Q: What does r²SCAN+rVV10 give for rutile TiO2 with 1 Mg_Ti and 1 V_O per 8-f.u. cell (most stable configuration found, (101)-oriented film pseudomorphic on IrO2, P1 symmetry) (remark: not checked against measurements; for one orientation of the dopants)?
A: The average length of the bonds to magnesium is 1.980 angstrom, the length of the shortest bond to any magnesium atom is 1.963 angstrom, the CN_eff(Mg) is 5, the largest deviation of Mg from its ideal lattice site is 0.13 angstrom, the average length of the bonds to titanium is 1.925 angstrom and the length of the shortest bond to any titanium atom is 1.753 angstrom.

Q: What does ωB97M-V//ωB97X-D3(BJ) give for gaseous Al(OiPr)2 (name: diisopropoxoaluminium)?
A: The contribution of aluminum 3s atomic orbitals to the molecular orbital that loses an electron on vertical ionization is 47 %, the contribution of aluminum 3p atomic orbitals to the molecular orbital that loses an electron on vertical ionization is 27 %, the contribution of oxygen 2p atomic orbitals to the molecular orbital that loses an electron on vertical ionization is 14 %, the fraction of the vertically ionized orbital outside the occupied free-atom shells is 5 % and the RMS radius of the orbital vacated by vertical ionization is 1.7 angstrom.

Q: What does transition-state theory on r²SCAN+rVV10 (no better than guessing on published processes) give for the initial uptake of bis(ethylcyclopentadienyl)ruthenium after the inhibitor C6H6 (100 Pa; a full layer wherever it stays) on adsorbate-free Ru(0001) against model SiOCH (methylated a-SiO2, 2.8 Si-bound CH3 and 1.4 OH per square nanometre) (10 Pa precursor partial pressure) (remark: this method missed its lab check on sticking probabilities; first steps on ideal surfaces, not a film's selectivity; one patch of a glass that a learned potential made; the limits are for a further step that takes 1 s or no time; the slab may have a lower form; this approach missed its lab check on selectivity; uptake on Ru(0001) is rough; uptake on SiOCH may be too high)?
A: The log10 uptake-rate ratio, Ru(0001) over SiOCH, at 150 °C (lower bound) is 5.1 and the upper bound of log_10(r_Ru(0001)/r_SiOCH), r = uptake rate, at 150 °C is 9.0.

Q: What does scalar-relativistic r²SCAN give for a neutral Kr atom interacting with a neutral W atom in vacuum (lowest unrestricted SCF solution located)?
A: The expectation value of the total spin-squared operator S² at r = 2.4 Å is 12.01, the expectation value of the total spin-squared operator S² at r = 2.6 Å is 12.01, the expectation value of the total spin-squared operator S² at r = 2.8 Å is 12.01, the expectation value of the total spin-squared operator S² at r = 3 Å is 12.01 and the expectation value of the total spin-squared operator S² at r = 3.25 Å is 12.01.

Task: estimate the transition-state theory on r²SCAN+rVV10 with PBEsol's prefactor result for a single Mo adatom on the Ru_0.75In_0.25 top layer of Ru(0001) (remark: not checked against measurements; the slab's magnetism may be an artefact; the added element's arrangement is assumed; the prefactor is assumed, and may be tenfold off).
Answer: exchange rate per path with a surface atom at 25 °C 1.2e-26 s⁻¹, exchange rate per path with a surface atom at 100 °C 6.7e-19 s⁻¹, exchange rate per path with a surface atom at 250 °C 4.4e-10 s⁻¹ and exchange rate per path with a surface atom at 400 °C 3.3e-05 s⁻¹

Task: estimate the PBEsol result for Rh_4 adsorbed on pristine β-Si3N4(0001) (lowest total energy among the structures sampled, no cluster-surface reaction) (remark: the same calculation in r2SCAN+rVV10 missed its lab check; an atom lies within the surface; the surface is metastable, as it has a lower form).
Answer: detachment energy of one atom to an isolated adatom -0.31 eV

Task: estimate the r²SCAN-D4//ωB97M-V result for the gas-phase reaction SiH2Br2 → SiHBr + HBr (remark: the same calculation in ωB97M-V missed its lab check on main-group barriers; the saddle lies below the separated products).
Answer: enthalpy of activation at 298 K for a single step 249.6 kJ mol⁻¹

Task: estimate the ωB97M-V//ωB97X-D3(BJ) result for the dissociation of CrO2Br2 into CrO2Br and Br in the gas phase (remark: not checked against measurements; unsure, as CCSD(T) disagrees; the double hybrid and the other functionals disagree).
Answer: ΔE_diss(0 K) 2.09 eV